Simulation summary

Q: What does vdW-DF2 give for Ir_Ni in Ba3NiO4 (R-3c, rhombohedral) (substituted fraction x = 1/4)?
A: The total spin moment per cell is 4.996 Bohr magnetons and the largest atomic spin magnetic moment is 1.196 Bohr magnetons.

Q: What does MVS give for LiVSi2O6 clinopyroxene (C2/c, monoclinic)?
A: The net spin moment is 0.20 Bohr magnetons per atom.

Task: estimate the BEEF-vdW result for neutral H_i in ScCu2O4 (I4_1/a, tetragonal) (supercell of 28 atoms).
Answer: average DOS within approximately ±0.4 eV of the Fermi level 0.327 states/eV per atom, spin polarisation near the Fermi level 31.40 %, total spin moment per cell 4.611 Bohr magnetons and largest atomic spin magnetic moment 0.483 Bohr magnetons

Task: estimate the PBEsol result for the (110) surface of LiGaO2 (I-42d) (6.3 Å film).
Answer: γ_surf 1.31 J/m2